DFT results

* Lu2CoGa3 [P-3m1], (01-11) surface: RPBE (remark: on (01−11), C next to Co and Lu, O to Lu) RPBE energy barrier for CO2 dissociation from the molecularly adsorbed state 0.60 eV
* ErAsTe [Pnma], (101) surface: RPBE (remark: on (101), next to Er) RPBE energy barrier for CO2 dissociation from the molecularly adsorbed state 0.89 eV, activation barrier Ea for dissociating gaseous CO2 on the surface, calculated with the RPBE functional 0.722 eV, dissociative chemisorption energy of CO2 with fragments on neighbouring sites at the RPBE level 0.00 eV, RPBE energy of the CO2 dissociation transition state relative to the gas-phase molecule and clean surface 0.72 eV
* K2SiAs2 [Ibam], (010) surface: RPBE (remark: on (010), C next to Si, O to K and Si) RPBE energy barrier for CO2 dissociation from the molecularly adsorbed state 1.40 eV, activation barrier Ea for dissociating gaseous CO2 on the surface, calculated with the RPBE functional 0.966 eV, dissociative chemisorption energy of CO2 with fragments on neighbouring sites at the RPBE level 0.95 eV, RPBE energy of the CO2 dissociation transition state relative to the gas-phase molecule and clean surface 0.97 eV
* BaMo3Se3 [#176], (10-10) facet: RPBE (remark: on (10−10), next to Ba) RPBE energy barrier for CO2 dissociation from the molecularly adsorbed state 0.75 eV, dissociative chemisorption energy of CO2 with fragments on neighbouring sites at the RPBE level -0.60 eV
* Y4Co3Ga16 [#123], (001) facet: RPBE (remark: on the YGa side of (001), next to Ga and Y) RPBE energy barrier for CO2 dissociation from the molecularly adsorbed state 1.12 eV, activation barrier Ea for dissociating gaseous CO2 on the surface, calculated with the RPBE functional 0.332 eV, dissociative chemisorption energy of CO2 with fragments on neighbouring sites at the RPBE level -0.70 eV, RPBE energy of the CO2 dissociation transition state relative to the gas-phase molecule and clean surface 0.33 eV
* YGa6 [#125], (201) facet: RPBE (remark: on (201), C next to Ga, O to Ga and Y) RPBE energy barrier for CO2 dissociation from the molecularly adsorbed state 0.74 eV, activation barrier Ea for dissociating gaseous CO2 on the surface, calculated with the RPBE functional 0.602 eV, RPBE energy of the CO2 dissociation transition state relative to the gas-phase molecule and clean surface 0.60 eV
* PrCoGe [#129], (001) facet: RPBE (remark: on (001), next to Pr) RPBE energy barrier for CO2 dissociation from the molecularly adsorbed state 0.97 eV, dissociative chemisorption energy of CO2 with fragments on neighbouring sites at the RPBE level -0.47 eV
* SrPtGe3 [#107], (100) facet: RPBE (remark: on (100), C next to Ge, O to Ge and Sr) RPBE energy barrier for CO2 dissociation from the molecularly adsorbed state 1.32 eV, activation barrier Ea for dissociating gaseous CO2 on the surface, calculated with the RPBE functional 0.661 eV, RPBE energy of the CO2 dissociation transition state relative to the gas-phase molecule and clean surface 0.66 eV
* ScIr5 [Cmmm], (131) surface: RPBE (remark: on (131), C next to Ir, O to Ir and Sc) RPBE energy barrier for CO2 dissociation from the molecularly adsorbed state 0.59 eV, dissociative chemisorption energy of CO2 with fragments on neighbouring sites at the RPBE level -1.42 eV, RPBE energy of the CO2 dissociation transition state relative to the gas-phase molecule and clean surface -0.02 eV